Within HSE, CaRh3SiGe (P-6m2) is found to have a calculated Eg of 0.00 eV.
CaMgTl2Cl6 (R-3) was studied in GGA-PBEsol, where its elastic stiffness constant C44 equals 6.22 GPa.
Within r²SCAN, Ti3Si5 (P-62m) is found to have a basal-plane resistivity due to electron-phonon scattering at 300 K of 73.91 μΩ·cm, a ρc (phonon-limited, 300 K) of 89.44 μΩ·cm, an electron-phonon coupling parameter of 0.792 and an electron mean free path at 300 K of 3.199 nm.
Within r²SCAN, A15 niobium-germanium (-1.5% uniaxial strain along [001]) is found to have a volumetric mass density of 8.595 g/cc, a nearest-neighbor distance averaged over all atoms of 2.614 Å, a shortest Nb nearest-neighbour distance of 2.530 Å, a distance from Nb to its farthest first-shell neighbor of 3.170 Å and a ⟨ε⊥⟩ of 0.530 %. In experiments on unstrained Nb3Ge (β-W type, Pm-3n), the density is 8.47 g/cm³ (X-ray density).
Within MACE-MPA-0 (machine-learned potential), Pb3ZrTi2O9 (P4mm) is found to have a bulk elastic modulus of 63 GPa.
Within GGA-PBEsol, Y3AsBi2 (P-3m1) (on the lattice of Y3PBi2) is found to have a calculated Eg of 0.00 eV.
Within rSCAN, Ti2Pt2GeSi (R3m) is found to have an effective mass of electrons of 0.57 mₑ.
Y3SbS2 (Immm) was studied in BEEF-vdW, where its DOS within ~0.2 eV of EF equals 0.423 states/eV per atom.